1. MgAg2SiTe4 (space group I-42m), -1% (100) biaxial strain: SG4 lowest zone-center optical phonon frequency (negative if imaginary) 20.91 1/cm
2. Ga3PAs2 (space group P3m1): DFT (PBEsol) lowest zone-center optical phonon frequency (negative if imaginary) 55.62 1/cm, orientation-averaged phonon thermal conductivity at 300 K 32.30 W m⁻¹ K⁻¹, κL perpendicular to c at 300 K 33.66 W m⁻¹ K⁻¹, κL,c(300 K) 29.59 W m⁻¹ K⁻¹, directionally averaged lattice thermal conductivity at 300 K without isotope scattering 32.98 W m⁻¹ K⁻¹
3. hexagonal Ge2Bi2Te5 (space group P-3m1): rVV10 lowest zone-center optical phonon frequency (negative if imaginary) -54.62 1/cm
4. Si6GeC5 (space group P31m), sheared by +4.5% between the [1-100] and [0001] axes: MACE-MPA-0 (machine-learned potential) lowest zone-center optical phonon frequency (negative if imaginary) 163.3 1/cm